Calculated properties

amorphous In-Ga-Zn-O (In:Ga:Zn = 1:2:1), O atom (neighbours Ga at 1.96 Å (which has 5 O), In at 2.07 Å (5 O), In at 2.12 Å (6 O); 3.97 Å from the defect) at an O vacancy (charge 0; the missing O was bonded to 2 Ga and 1 Zn; nearest metals Zn at 1.6 Å, Ga at 1.6 Å, Ga at 1.6 Å, Ga at 3.1 Å and Ga at 3.3 Å)
functional: LAK ΔSCF on r2SCAN geometries
remark: not checked against measurements; a learned potential made the glass
ΔEB(O 1s) with respect to the pristine-film O average: -0.84 eV

α-aluminum oxide, Ge substituting for Al (Ge_Al), charge +1, atom: O with 1 Ge at 1.85 Å and 3 Al at 1.89 to 2.02 Å, 1.8 Å from the defect
functional: PBEsol ΔSCF on r2SCAN geometries
remark: such values missed their lab check
O 1s BE shift vs. pristine crystal: 0.84 eV

a-InGaZnO₄, O atom (neighbours Ga at 1.85 Å (which has 3 O), In at 2.07 Å (6 O), In at 2.08 Å (5 O); 2.69 Å from the defect) at an O vacancy holding one H (charge +1; as H on metal; the missing O was bonded to 2 Ga and 1 Zn; nearest metals Ga at 1.8 Å, Zn at 2.0 Å, Ga at 2.8 Å, In at 2.9 Å and In at 3.4 Å)
functional: HSE06 ΔSCF on r2SCAN geometries
remark: not checked against measurements; a learned potential made the glass; includes a lasting rearrangement of the glass; without the cell's charged background, about 0.2 eV higher per unit of positive charge
ΔEB(O 1s) with respect to the pristine-film O average: 0.20 eV

amorphous In-Ga-Zn-O (In:Ga:Zn = 1:3:2), O atom (of a hydroxyl; neighbours Ga at 1.86 Å (which has 4 O), Ga at 1.87 Å (4 O); H at 1.046 Å; 1.05 Å from the defect) at interstitial H (charge -1; as a hydroxyl; nearest metals Ga at 2.4 Å, Ga at 2.4 Å, In at 2.6 Å, In at 2.6 Å and Ga at 3.0 Å)
functional: LAK ΔSCF on r2SCAN geometries
remark: a learned potential made the glass; it may ionize in a larger cell; metals trap two of the electrons, and in HSE06 such forms are almost never as stable as charge +1; without the cell's charged background, about 0.2 eV higher per unit of positive charge
ΔEB(O 1s) with respect to the pristine-film O average: 1.39 eV

HfO₂/SiO₂/Si(001), O atom (bonded to 2 Si at 1.65 to 1.66 Å with an angle of 138°; 2.3 Å from the defect's centre; 0.1 Å into the Si from the Si/SiO2 interface at the channel's upper face) at a Si dangling bond (backed by two Si and one O) with added Cl (charge 0; 0.2 Å into the Si from the Si/SiO2 interface at the channel's upper face) in a stack
functional: r2SCAN ΔSCF on HSE06 geometries
remark: atoms' shifts narrowly missed their lab check; one small model of the interface
change in the same atom's O 1s binding energy on introducing the defect: 0.17 eV

amorphous In-Ga-Zn oxide (In:Ga:Zn = 1:1:2), O atom (of a hydroxyl; neighbours Ga at 1.91 Å (which has 4 O), Zn at 2.00 Å (4 O); H at 0.968 Å; 0.97 Å from the defect) at interstitial H (charge +1; as a hydroxyl; nearest metals Ga at 2.4 Å, Zn at 2.5 Å, Ga at 3.2 Å, In at 3.3 Å and In at 3.6 Å)
functional: r2SCAN ΔSCF
remark: a learned potential made the glass; without the cell's charged background, about 0.2 eV higher per unit of positive charge
ΔEB(O 1s) with respect to the pristine-film O average: 2.29 eV

silanol-terminated SiO₂ (α-cristobalite, (101) face) with 4.9 single ≡Si–OH sites per nm², O atom (in C8H21HfN2O; bonded to H and Hf; accepting an H bond from O) of the adsorbed product of the step O-Hf(NEt2)3* + H2O → O-Hf(NEt2)2(OH)* + HNEt2 (earlier: Hf(NEt2)4 binds at O-H and loses NEt2 as HNEt2), 0.61 nm⁻² coverage
functional: HSE06 ΔSCF on r2SCAN+rVV10 geometries
remark: not checked against measurements; the product may have lower forms
ΔBE(O 1s) vs. gas-phase H₂O (reference O bonded to 2 H): -2.86 eV

amorphous In-Ga-Zn-O (In:Ga:Zn = 2:2:1), O atom (neighbours Ga at 1.84 Å (which has 4 O), In at 2.11 Å (5 O), In at 2.22 Å (5 O)), melt-quench model no. 6, without defects
functional: HSE06 ΔSCF on r2SCAN geometries
remark: not checked against measurements; a learned potential made the glass
ΔEB(O 1s) with respect to the pristine-film O average: -0.06 eV

atomistic model 2 of the all-amorphous SiO₂-on-InGaZnO₄ stack, O atom (bonded to 1 Si at 1.63 Å, 1 Zn at 1.91 Å and 1 In at 2.18 Å; 0.9 Å into the amorphous InGaZnO4 from the interface) in a stack
functional: HSE06 ΔSCF
remark: atoms' shifts narrowly missed their lab check; one small model of the interface
ΔBE(O 1s) vs. the amorphous InGaZnO₄ interior mean: 1.20 eV

TiN(001)–amorphous HfO₂–TiN(001) junction with O added at an areal density of 5.2 nm⁻², O atom (bonded to 2 Ti at 1.94 to 2.00 Å and 2 Hf at 2.54 to 2.56 Å; 1.9 Å into the amorphous HfO2 from the electrode's outer plane) in a stack
functional: PBEsol ΔSCF on r2SCAN geometries
remark: atoms' shifts narrowly missed their lab check; one small model of the interface; the stack has a lower, rebuilt form; the shift's zero is unsure by a few tenths of an eV
O 1s binding energy shift relative to the average in amorphous HfO₂ at 3 to 5.5 Å from the metal: -0.60 eV
initial-state contribution to the O 1s core-level shift relative to the mean line in the amorphous HfO₂ at 3 to 5.5 Å from the metal: 0.38 eV
screening contribution to the O 1s binding energy shift relative to the average at 3–5.5 Å from the metal in amorphous HfO₂: -0.98 eV

amorphous In-Ga-Zn-O (In:Ga:Zn = 2:1:1), O atom (of a hydroxyl; neighbours Ga at 1.95 Å (which has 5 O), Ga at 1.99 Å (6 O), Zn at 2.38 Å (5 O); H at 0.973 Å; 0.97 Å from the defect) at an O vacancy holding two H (charge +2; as one H on metal and a hydroxyl; the missing O was bonded to 4 In; nearest metals In at 2.0 Å, In at 2.3 Å, In at 2.4 Å, In at 2.7 Å and In at 3.6 Å)
functional: HSE06 ΔSCF on r2SCAN geometries
remark: a learned potential made the glass; without the cell's charged background, about 0.2 eV higher per unit of positive charge
ΔEB(O 1s) with respect to the pristine-film O average: 2.13 eV

SiO₂ layer on the (111) surface of silicon, O atom (bonded to 2 Si at 1.59 to 1.78 Å with an angle of 120°; 2.3 Å from the defect's centre; 5.8 Å into the amorphous SiO2 from the interface) at interstitial H (charge -1; 6.0 Å into the amorphous SiO2 from the interface) in a stack
functional: HSE06 ΔSCF
remark: atoms' shifts narrowly missed their lab check; one small model of the interface
change in the same atom's O 1s binding energy on introducing the defect: -2.57 eV

amorphous gallium-zinc oxide (1:1 Ga:Zn), O atom (neighbours Ga at 1.84 Å (which has 4 O), Ga at 1.86 Å (4 O), Zn at 2.02 Å (4 O)), melt-quench model no. 2, without defects
functional: HSE06 ΔSCF on r2SCAN geometries
remark: not checked against measurements; a learned potential made the glass
ΔEB(O 1s) with respect to the pristine-film O average: 0.24 eV

hydroxylated hexagonal La2O3(0001), with 10.0 OH per nm², surface O atom (bonded to H and 2 La, and to Hf of the adsorbate; donating an H bond to O; 0.1 Å above the adsorbate-free surface's top heavy atom; one of 2 alike) beside the adsorbed product of the step O-H* + HfCl4 → O-HfCl3* + HCl, coverage 0.83 per nm²
functional: HSE06 ΔSCF on r2SCAN+rVV10 geometries
remark: its lab check passed, but had no case like this; one of several forms of this termination; the surface is metastable, as it has a lower form; the substrate's O line converged slowly; the product may have lower forms; a little less sure, as it converged slowly
O 1s binding energy shift relative to the substrate peak: 2.73 eV

monoclinic HfO2 (P21/c), N on O's site, charge -1, on the O site with 4 Hf at 2.14 to 2.25 Å, atom: O with 3 Hf at 2.02 to 2.15 Å and 1 N at 2.57 Å, 2.6 Å from the defect
functional: HSE06 ΔSCF on r2SCAN geometries
remark: such values missed their lab check
O 1s XPS chemical shift vs. the equivalent site in the defect-free crystal: -0.40 eV
O 1s XPS chemical shift vs. the mean of all oxygen sites in the defect-free crystal: -0.66 eV

amorphous In-Ga-Zn-O (In:Ga:Zn = 10:1:1), O atom (neighbours Ga at 1.87 Å (which has 4 O), In at 2.09 Å (5 O), In at 2.10 Å (4 O); 2.35 Å from the defect) at an O vacancy (charge 0; the missing O was bonded to 3 In; nearest metals In at 1.7 Å, In at 2.1 Å, In at 2.1 Å, In at 3.1 Å and In at 3.6 Å)
functional: LAK ΔSCF on r2SCAN geometries
remark: not checked against measurements; a learned potential made the glass
ΔEB(O 1s) with respect to the pristine-film O average: 0.17 eV